First-principles data

LDA predicts that L12 Pt3Mn (remark: doubtful) has an average Fermi velocity of 3.617 10⁵ m/s.